Computed values

r2SCAN+rVV10 run on Cu2GeTeS2 (Cc) finished: B0 = 73 GPa
DFT-r2SCAN run on AlTlSc₄ (P-6m2, no. 187) finished: density ρ = 5.12 g/cc, decomposition energy ΔEd (compound minus competing phases) = 5 meV atom⁻¹, crystal binding energy relative to isolated atoms = 4.00 eV/atom, electronic density of states at the Fermi level N(EF) = 0.75 per eV per atom
r2SCAN+rVV10 run on orthorhombic Nb₂Ni₄O₉ (Pbcn, no. 60), (101) facet finished: surface energy per unit area = 1.6 J/m^2
DFT (LDA) run on Sn₂Te₂Se (R-3m, no. 166) finished: elastic shear modulus = 14 GPa, modulus of elasticity in tension = 37 GPa
DFT-r2SCAN run on Fe₂Sr₂O₇ (Fd-3m, no. 227) finished: density ρ = 5.06 g/cc, decomposition energy ΔEd (compound minus competing phases) = 247 meV atom⁻¹, crystal binding energy relative to isolated atoms = 4.81 eV/atom, electronic density of states at the Fermi level N(EF) = 0.22 per eV per atom
r2SCAN+U+rVV10 run on NiBi₂O₆ (P4₂/mnm, no. 136), (110) facet finished: surface energy per unit area = 1.1 J/m^2
DFT-r2SCAN run on NbW8 (R-3), (10-10) surface finished: work function φ = 4.8 eV
DD-r2SCANH with spin-orbit coupling run on InCuSeS (I2₁2₁2₁, no. 24) finished: excess of the smallest direct bandgap over the fundamental bandgap at the DD-r2SCANH level = 0.00 eV
DFT-r2SCAN run on Mn6Co5Ge (Imm2) finished: net magnetic moment μ = 1.6 μB/atom
RPBE run on Rh₃Ca₂Si (R-3m, no. 166), (01-12) facet (remark: on (01−12), next to Ca and Rh) finished: Ea(N₂(g) dissociative adsorption, RPBE) = 1.92 eV, DFT-RPBE N₂ dissociation barrier relative to the adsorbed molecule = 2.62 eV, N₂ dissociation TS energy (RPBE) = 1.92 eV, RPBE dissociative adsorption energy of N₂ (adjacent fragments) = 1.75 eV
r2SCAN+rVV10 run on Zr2TiO6 (P42/mnm), (110) surface finished: surface energy per unit area = 1.0 J/m^2
r2SCAN+rVV10 run on Bi₁₂Pd₄Cs (Im-3, no. 204) finished: B0 = 67 GPa
rev-vdW-DF2 run on CaH (R-3m, no. 166) finished: ΔEf = -0.4 eV/atom
DD-r2SCANH with spin-orbit coupling run on TiZnF₆ (R-3, no. 148) finished: excess of the smallest direct bandgap over the fundamental bandgap at the DD-r2SCANH level = 0.03 eV
r2SCAN+rVV10 run on CaFe2P2 (I4/mmm) finished: elastic shear modulus = 44 GPa, modulus of elasticity in tension = 107 GPa
DFT-r2SCAN run on GaCo₃Mn₂ (Cmmm, no. 65), (110) facet finished: surface energy per unit area = 2.2 J/m^2
r2SCAN, for its lowest face run on Mo₇W₅ (P2/m, no. 10) finished: surface formation energy per unit area = 3.23 J/m^2, Φ = 4.69 eV
DFT-r2SCAN run on SnNb₃C₂ (P6₃/mmc, no. 194) finished: density ρ = 8.18 g/cc, decomposition energy ΔEd (compound minus competing phases) = 33 meV atom⁻¹, crystal binding energy relative to isolated atoms = 6.81 eV/atom, electronic density of states at the Fermi level N(EF) = 0.48 per eV per atom
DFT-PBEsol run on MnTa (Pm-3m, no. 221), (110) facet, no spin finished: work function φ = 4.7 eV
DFT-r2SCAN run on Y4InTe3 (Cmmm), (201) surface finished: surface energy per unit area = 0.5 J/m^2
a search for surface states (r2SCAN) run on MgZrN2 (I41/amd), face: (1 0 0) finished: calculated portion of the bandgap spanned by surface states = 0.08 eV, calculated in-gap extent of occupied surface states above the bulk VBM = 0.08 eV, calculated in-gap extent of unoccupied surface states below the bulk CBM = 0.00 eV
DFT-r2SCAN run on Ho₅BTe₄ (C2/m, no. 12) finished: elastic shear modulus = 41 GPa, modulus of elasticity in tension = 102 GPa
r2SCAN+rVV10 run on HfTe₃ (P2₁/m, no. 11) finished: exfoliation energy without dispersion correction = 6.6 meV/Å²
HSE06, as a correction to r2SCAN+rVV10 run on InCdSbTe (R3m, no. 160), (01-18) facet finished: HSE06 E_vac − E_VBM at the most stable surface = 5.13 eV, depth of the HSE06 conduction band minimum below the vacuum level = 4.13 eV
DFT-PBEsol run on tetragonal TiPbO₃ (P4mm, no. 99) finished: area-averaged γ of the equilibrium crystal shape (ECS) = 0.79 J/m^2, area fraction of the dominant facet family in the Wulff shape = 28 %
DFT-r2SCAN run on Ag8MnHf4O4(PO4)7 (P1) finished: ΔEf = -2.2 eV/atom
r2SCAN+rVV10 run on SnSbTe₃ (R-3, no. 148) finished: elastic shear modulus = 14 GPa, modulus of elasticity in tension = 35 GPa
DFT-r2SCAN run on PbGe(BO3)2 (R-3), (0001) surface finished: surface energy per unit area = 0.5 J/m^2
the study of adsorption in HSE06 (starting from r2SCAN's structures) run on HfZnO₃ (R-3c, no. 167), (11-20) facet finished: E_ads(F) from HSE06 = 0.74 eV
DFT-r2SCAN run on AlMnY (Imma, no. 74), (013) facet finished: surface energy per unit area = 1.4 J/m^2
DFT-HSE06 run on TiMgHo₂O₆ (P2₁/c, no. 14) finished: average volume per atom = 11 A^3/atom
r2SCAN+rVV10 run on Bi₁₆Al₃₁CrSb₁₆ (C2, no. 5) finished: ΔEf = -0.1 eV/atom